Crystal & Space group & Case & Functional & Result \\
\hline
tetragonal Ba₂CuN₂ (100) & I4/mmm & 4.0 Å film & r2SCAN & surface energy γ 0.62 J/m^2 \\
Mg2B & C2/m & S substituting for B, 1 in 18 & PBEsol & average DOS within approximately ±0.4 eV of the Fermi level 0.300 states/eV per atom \\
trigonal Nb₂W₂MoC₅ & P3m1 & neutral vacant tungsten site (site 1 of 2), 40-atom cell, from the pure elements & PET-MAD-S 1.6 (machine-learned potential) & ΔEf 5.70 eV \\
trigonal Sc₃Zn₄Si₂ & P31m & germanium dopant on a silicon site, 1 in 6 & r2SCAN & substitutional energy -0.09 eV \\